Formula  Space group  Method  Remark  Enthalpy of formation [eV atom⁻¹]
HfTi3Si4  Pm  MACE-MPA-0 (machine-learned potential)  -  -0.77
IrP2 (iridium diphosphide)  P21/c  DFT (PBEsol)  -  -0.79
Sc2O2Se  I4/mmm  MACE-MPA-0 (machine-learned potential)  -  -2.98
TiPtS2Se2  Pm  PBE+D3(BJ)  -  -0.79
InGaAsP  R3m  DFT (PBEsol)  -  -0.22
In2GaP3  P3m1  DFT (PBEsol)  doubtful: it includes the strain energy of another functional's geometry  -0.24
TiNbS4  Cmmm  DFT (PBEsol)  -  -1.10
HfTi7Si8  Pmmm  DFT (PBEsol)  -  -0.59
KLaMnO3  C2/m  PBE+U  -  -2.56
TiCoAl2  I4/mmm  DFT (PBEsol)  doubtful: it includes the strain energy of another functional's geometry  -0.30
Pb2ScNbO6  Pmm2  DFT-LDA  -  -2.65
ScNi6C2Te2  Pm  r2SCAN meta-GGA  doubtful: it includes the strain energy of another functional's geometry  -0.05
Bi4SeTe5  R-3m  optB88-vdW  -  -0.29
GaAlN2  P3m1  PET-OMat-S+D3(BJ) (machine-learned potential)  -  -1.08
Ti3NiSi8  Pm-3m  vdW-DF-C09  -  -0.14
TaTi2ReS8  P2/m  r2SCAN+D3(BJ)  -  -1.18
ScB2N3  Fmm2  DFT-LDA  -  -1.19
Pt3Li3Sn2  Pmm2  DFT (PBEsol)  doubtful: it includes the strain energy of another functional's geometry  -0.41
BiSbTe2  P3m1  PBE+D3(BJ)  -  -0.15
Sr2TiSnO6  C2/m  r2SCAN+rVV10  doubtful: it includes the strain energy of another functional's geometry  -3.08
InAlO3  I4/mcm  SevenNet-0 (machine-learned potential)  -  -2.12
MgZnO2  P3m1  r2SCAN meta-GGA  doubtful: it includes the strain energy of another functional's geometry  -2.24
Pb2ZrSnO6  P4/mmm  WC  doubtful: it includes the strain energy of another functional's geometry  -1.98
Cu2Cl3  R-3c  PBE+D3(BJ)  doubtful: it includes the strain energy of another functional's geometry  -0.53